Computed values

compound, case, method, remark, result
"HfO2(-111) (monoclinic, hydroxylated, 2.3 terminal OH nm⁻² + 2.3 bridging OH nm⁻²)", "O atom (bonded to C, and to Hf of the surface) of intact adsorbed acetone, surface coverage 0.76 nm⁻²", PBEsol ΔSCF on r2SCAN+rVV10 geometries, not checked against measurements; a bond of the surface opens, core-level O 1s binding-energy shift (relative to O bonded to C in gaseous acetone) -1.78 eV
H_i in a-InGaZnO4, "q = -1, hydroxyl with O–Ga = 1.83 Å and O–Zn = 1.97 Å, next O at 1.52 Å from H", r2SCAN, a learned potential made the glass; this method's wavenumbers just missed their lab check, harmonic O-H stretch wavenumber 2900 cm-1; O-H bond length 1.003 Å; Bader charge of H 0.64 e
"methyl-terminated amorphous SiO2 with residual OH (2.8 Si-CH3 and 1.4 OH per nm²), a model of SiOCH", "reaction O-H* + Ru(EtCp)2 → O-Ru(EtCp)* + EtCpH (Ru(EtCp)2 = bis(ethylcyclopentadienyl)ruthenium) at a full inhibitor layer of octylphosphonic acid (bound by OctPO3H2 + OH* → PC8H18O3* + H2O; 0.7 per nm²), lateral cell area: 1.45 nm²", r2SCAN+rVV10, one patch of a glass that a learned potential made; the slab may have a lower form, Bader charge of the reacting O atom at the transition state -1.44 e; Bader charge of the reacting H atom at the transition state 0.42 e; Bader charge of the reacting Ru atom at the transition state 0.81 e; Bader charge of the reacting C atom at the transition state -0.18 e
clean Ru(0001) surface, "reaction HfCpCl3 → Hf(C5H5)Cl2* + Cl* (HfCpCl3 = trichloro(cyclopentadienyl)hafnium) at a full inhibitor layer of (dimethylamino)trimethylsilane (bound by SiMe3(NMe2) → SiC5H14N* + ½ H2; 1.9 per nm²), lateral cell area: 1.57 nm²", optB88-vdW//r2SCAN+rVV10, "not checked against measurements; the inhibitors move aside, over an unknown barrier", reaction energy (from the separated reactants to the adsorbed products) -1.11 eV